NbO (space group No. 221), +3% biaxial strain in the (110) plane, other dimensions held
functional: HSEsol+SOC
near-Fermi-level density of states (DOS, window half-width ≈ 0.2 eV): 0.246 states/eV per atom
strain energy per atom: 42.06 meV per atom
avg. in-plane stress (+ = tension): 17.43 GPa

YAu₂Si₂ (space group No. 139), on the lattice of YCu2Si2
functional: PBEsol
near-Fermi-level density of states (DOS, window half-width ≈ 0.2 eV): 0.189 states/eV per atom

Ta₂Zr₂VN₅ (space group No. 187), on the lattice of Ta2Nb2VN5
functional: LDA
near-Fermi-level density of states (DOS, window half-width ≈ 0.2 eV): 0.377 states/eV per atom

NbWC (space group No. 156)
functional: LDA
near-Fermi-level density of states (DOS, window half-width ≈ 0.2 eV): 0.353 states/eV per atom
average band velocity magnitude at EF: 6.406 10⁵ m/s

BaTa₂P₂ (space group No. 139)
functional: PBEsol
near-Fermi-level density of states (DOS, window half-width ≈ 0.2 eV): 0.410 states/eV per atom
Drude ħω_p (rms average over x, y and z): 4.173 eV
ωp (basal plane): 4.692 eV
unscreened plasma frequency along c: 2.866 eV
direction-averaged ρλ: 17.23 10⁻¹⁶ Ω m²
basal-plane ρλ: 14.26 10⁻¹⁶ Ω m²

RbSr2Ca3 (space group P4/mmm)
functional: PBEsol
near-Fermi-level density of states (DOS, window half-width ≈ 0.2 eV): 1.096 states/eV per atom
GH: 6.22 GPa
Hill-averaged Young's modulus: 15.75 GPa
c11: 25.00 GPa
c12: -0.31 GPa
c13: 8.83 GPa

HfMoSi (space group P-62m), on the lattice of TaMoSi
functional: BEEF-vdW
near-Fermi-level density of states (DOS, window half-width ≈ 0.2 eV): 0.943 states/eV per atom

VWTaRu (space group No. 216)
functional: r2SCAN
near-Fermi-level density of states (DOS, window half-width ≈ 0.2 eV): 0.728 states/eV per atom
GH: 107.6 GPa
Hill-averaged Young's modulus: 283.6 GPa
c11: 436.6 GPa
c12: 171.8 GPa
c44: 93.61 GPa

D022 NbAl₃, -1% uniaxial strain along [100]
functional: revTPSS
near-Fermi-level density of states (DOS, window half-width ≈ 0.2 eV): 0.159 states/eV per atom
average band velocity magnitude at EF: 2.928 10⁵ m/s
strain energy per atom: 1.107 meV per atom
uniaxial stress σ (positive in tension): -2.192 GPa

WC-type ZrS, +2% biaxial strain in the (10-10) plane, other dimensions held
functional: r2SCAN+SOC
near-Fermi-level density of states (DOS, window half-width ≈ 0.2 eV): 0.078 states/eV per atom
strain energy per atom: 15.15 meV per atom
avg. in-plane stress (+ = tension): 6.517 GPa

Hf₃S₂Se₃Te (space group No. 156)
functional: rVV10
near-Fermi-level density of states (DOS, window half-width ≈ 0.2 eV): 0.209 states/eV per atom

Sn₂CGe (space group No. 160)
functional: LAK
near-Fermi-level density of states (DOS, window half-width ≈ 0.2 eV): 0.075 states/eV per atom

Zr2CN (space group P63/mmc)
functional: PBEsol
near-Fermi-level density of states (DOS, window half-width ≈ 0.2 eV): 0.376 states/eV per atom

TaRh₂B₄ (space group No. 71), -0.75% uniaxial strain along [001]
functional: r2SCAN+D3(BJ)+SOC
near-Fermi-level density of states (DOS, window half-width ≈ 0.2 eV): 0.207 states/eV per atom
strain energy per atom: 0.828 meV per atom
uniaxial stress σ (positive in tension): -3.703 GPa

RuNiAl₂ (space group No. 225)
functional: PBEsol
near-Fermi-level density of states (DOS, window half-width ≈ 0.2 eV): 0.401 states/eV per atom
average band velocity magnitude at EF: 4.461 10⁵ m/s
Drude ħω_p (rms average over x, y and z): 4.895 eV
direction-averaged ρλ: 12.86 10⁻¹⁶ Ω m²

Ta4SnC2As (space group P-6m2)
functional: r2SCAN
near-Fermi-level density of states (DOS, window half-width ≈ 0.2 eV): 0.377 states/eV per atom